First-principles data

crystal, symmetry, case, functional, remark, result
NbPdAu₇, No. 44, -, PBEsol+DMFT, -, largest screened d-shell local moment in the paramagnetic phase 0.532 μ_B; largest equal-time local magnetic moment of any d shell 1.860 μ_B; QP mass enhancement 1.157
InAlPSb, P3m1, "neutral Sb-on-P antisite, 36-atom cell, from the pure elements", LAK, doubtful: it includes the strain energy of another functional's geometry, ΔE_f 0.4 eV
In₇GaP₆Sb₂, No. 8, "Al atom occupying an In lattice site (site 4 of 5), sublattice concentration 1/14", r2SCAN meta-GGA, -, substitutional energy -0.5 eV
Zr₂AuGe₂, No. 127, "Sc atom occupying a Zr lattice site, sublattice concentration 1/12", HSE06 hybrid DFT, -, substitutional energy -0.4 eV
Nb₂MoSe₄Te₂, No. 156, -, MS-PBEl, -, electronic DOS in a window of about ±0.4 eV centered on the Fermi energy 0.664 states/eV per atom; highest spin magnetic moment among all atomic sites 0.000 μ_B
Ti₄CrWGa₄, No. 83, -, TM, -, atomic volume 15 A^3/atom
MnS₂ (manganese disulfide), No. 186, "two-dimensional structure, 1L", DFT-LDA, -, work function φ 6.0 eV
TmZnSn₂, No. 129, -, HSE12s, -, electronic DOS in a window of about ±0.2 eV centered on the Fermi energy 0.376 states/eV per atom; spin polarisation in the vicinity of the Fermi level -0.64 %; highest spin magnetic moment among all atomic sites 1.065 μ_B
MnHfSb₂, No. 164, "(101̄0) slab, 6.9 Å thick layer", DFT (PBEsol), -, magnetic moment 0.9 Bohr magnetons per atom
CsAuSe₂S, No. 15, -, DFT (PBEsol), -, bulk elastic modulus 15 GPa
VNiGe, No. 11, "(010) slab, 10.1 Å thick layer", r²SCAN+rVV10, -, work function φ 4.7 eV
Hg₃Zn₂Te₅, No. 44, "(100) slab, 8.9 Å thick layer", r²SCAN+D3(BJ), -, E_vac − E_VBM 5.2 eV